Simulation summary

## Mo5Ti(1 0 1) in P4/mmm, No. 123, d_slab = 12.0 Å
PBE results
γ_surf: 3.0 J m⁻²

## KS2Sb(0 0 1) in C2/c, No. 15, d_slab = 8.8 Å
LDA results
γ_surf: 0.3 J m⁻²

## beta-O7V2Zn2(1 1 0), d_slab = 15.1 Å
PBEsol results
γ_surf: 0.5 J m⁻²

## BrClCs2(11-20) in R-3m, No. 166, d_slab = 7.5 Å
PBE results
remark: doubtful: it includes the strain energy of another functional's geometry
γ_surf: 0.2 J m⁻²

## akimotoite (MgO3Si), (10-11) surface plane, d_slab = 7.9 Å
PBE results
γ_surf: 1.6 J m⁻²

## hexagonal MoP(11-20), d_slab = 11.2 Å
r²SCAN results
γ_surf: 2.6 J m⁻²

## Cd3Nb(1 1 1) in Pm-3m, No. 221, d_slab = 12.2 Å
r²SCAN results
γ_surf: 1.5 J m⁻²

## C3GeSi3Sn(11-20) in P3m1, No. 156, d_slab = 8.3 Å
LDA results
γ_surf: 1.1 J m⁻²

## NiSi2 in Fm-3m, (111) surface, 15.7 Å film
WC results
remark: doubtful: it includes the strain energy of another functional's geometry
γ_surf: 1.2 J m⁻²

## CdZn4Se5 in R3m, (11-20) surface, 4.0 Å film
SCAN results
remark: doubtful: it includes the strain energy of another functional's geometry
γ_surf: 0.3 J m⁻²

## TiAl2 in Cmmm, (100) surface, 7.9 Å film
PBE results
γ_surf: 1.7 J m⁻²

## SeTe5Zn6(1 0 0) in C2, No. 5, d_slab = 6.4 Å
PBEsol results
γ_surf: 0.4 J m⁻²

## SSe2Zn3(1 0 0) in Cmc2_1, No. 36, d_slab = 17.6 Å
PET-OMAD-S+D3(BJ) (machine-learned potential) results
γ_surf: 0.6 J m⁻²

## w-BN in P63mc, (10-10) surface, 8.8 Å film
r²SCAN results
γ_surf: 2.1 J m⁻²

## tetragonal BH4Na(0 0 1) in P4_2/nmc, No. 137, d_slab = 11.6 Å
PET-OMat-S (machine-learned potential) results
γ_surf: 0.1 J m⁻²

## monoclinic Ga2O3(1 0 0), d_slab = 11.9 Å
PET-OMat-S (machine-learned potential) results
γ_surf: 0.4 J m⁻²

## WZ AsGa(11-20), d_slab = 12.0 Å
r²SCAN results
γ_surf: 0.6 J m⁻²
experiment: AsGa (F-43m): surface energy = 0.76 J/m² ((110) face, fracture surface energy)

## AlGa5N6(10-10) in P31m, No. 157, d_slab = 4.8 Å
r²SCAN results
remark: doubtful: it includes the strain energy of another functional's geometry
γ_surf: 2.1 J m⁻²

## LaNi2Si2(1 0 0) in I4/mmm, No. 139, d_slab = 6.1 Å
SevenNet-0 (machine-learned potential) results
γ_surf: 1.1 J m⁻²

## BaS3Ta(10-10) in P6_3/mmc, No. 194, d_slab = 18.0 Å
PBEsol results
remark: doubtful: it includes the strain energy of another functional's geometry
γ_surf: 0.3 J m⁻²

## marcasite-type CrSb2(0 1 0), d_slab = 10.1 Å
MACE-MPA-0 (machine-learned potential) results
γ_surf: 0.7 J m⁻²

## C2MoW(11-20) in P-6m2, No. 187, d_slab = 8.7 Å
PET-MAD-S 1.6 (machine-learned potential) results
γ_surf: 3.7 J m⁻²

## As2Fe2K(1 0 1) in I4/mmm, No. 139, d_slab = 7.1 Å
PET-OMat-S (machine-learned potential) results
γ_surf: 0.8 J m⁻²

## AuCuSn(1 0 0) in I4/mmm, No. 139, d_slab = 8.1 Å
revPBE results
remark: doubtful: it includes the strain energy of another functional's geometry
γ_surf: 0.6 J m⁻²